At the GGA-PBEsol level, trigonal AlGa2B3N6 [P31m] shows a mean electronic relative permittivity of 5.292, a long-wavelength refractive index (mean over directions) of 2.300 and a birefringence (extraordinary less ordinary index) of 0.057.

At the GGA-PBEsol level, rhombohedral CsRbScAgF6 [R3] shows a mean electronic relative permittivity of 2.594, a long-wavelength refractive index (mean over directions) of 1.610 and a birefringence (extraordinary less ordinary index) of 0.000.

At the GGA-PBEsol level, rhombohedral Fr3Cu3Sb2 [R-3m] (remark: doubtful) shows a mean electronic relative permittivity of 8.091 and a long-wavelength refractive index (mean over directions) of 2.844.

At the GGA-PBEsol level, monoclinic ZnTa2O6 [C2] shows a mean electronic relative permittivity of 4.577, an onset of strong absorption (10 per μm) of 4.423 eV, a reflectance at 589 nm of 15.73 %, a refractive index at 589 nm of 2.315, an extinction coefficient at 589 nm of 0.000 and a refractive index at 193 nm of 1.981.

According to GGA-PBEsol, rhombohedral LaLuGa2O6 [R32] has a mean electronic relative permittivity of 4.883, a long-wavelength refractive index (mean over directions) of 2.210 and a birefringence (extraordinary less ordinary index) of -0.063.

According to HLE16, orthorhombic Ga2AlPAs2 [Imm2] has a mean electronic relative permittivity of 8.902 and a long-wavelength refractive index (mean over directions) of 2.984.

According to GGA-PBEsol, rhombohedral BaGe7P12 [R-3] (remark: doubtful) has a mean electronic relative permittivity of 14.21 and a long-wavelength refractive index (mean over directions) of 3.769.

At the GGA-PBEsol level, trigonal K2Sr2Ge2O7 [P-3] shows a mean electronic relative permittivity of 3.020, a long-wavelength refractive index (mean over directions) of 1.738 and a birefringence (extraordinary less ordinary index) of -0.092.

At the GGA-PBEsol level, zinc-blende AlAs shows a mean electronic relative permittivity of 9.545, a long-wavelength refractive index (mean over directions) of 3.090 and a birefringence (extraordinary less ordinary index) of 0.000. In experiments on AlAs (F-43m), the electronic permittivity is 8.16 (300 K) and the refractive index is 3.178 (zincblende, 300 K).

At the GGA-PBEsol level, orthorhombic Ca3MgS3O [Amm2] shows a mean electronic relative permittivity of 4.646 and a long-wavelength refractive index (mean over directions) of 2.155.

At the GGA-PBEsol level, orthorhombic In2Al2GaP3S3 [Pmm2] (remark: doubtful) shows a mean electronic relative permittivity of 7.625 and a long-wavelength refractive index (mean over directions) of 2.761.

According to r2SCAN+D3(BJ)-ATM, monoclinic ThZr2O6 [C2/m] has a mean electronic relative permittivity of 4.165 and a long-wavelength refractive index (mean over directions) of 2.041.

According to GAM, tetragonal Rb2NbO3F [I4mm] has a mean electronic relative permittivity of 3.740, a long-wavelength refractive index (mean over directions) of 1.934 and a birefringence (extraordinary less ordinary index) of -0.364.

At the GGA-PBEsol level, orthorhombic Li3As [Immm] shows a mean electronic relative permittivity of 8.566 and a long-wavelength refractive index (mean over directions) of 2.927. Experimentally, Li3As (P63/mmc) has a refractive index of 2.28 (at 589 nm).

According to GGA-PBEsol, rhombohedral K4ZnP2 [R-3m] (remark: doubtful) has a mean electronic relative permittivity of 4.733 and a long-wavelength refractive index (mean over directions) of 2.175.

At the GGA-PBEsol level, monoclinic CsK5H4F2 [C2/m] shows a mean electronic relative permittivity of 2.657 and a long-wavelength refractive index (mean over directions) of 1.630.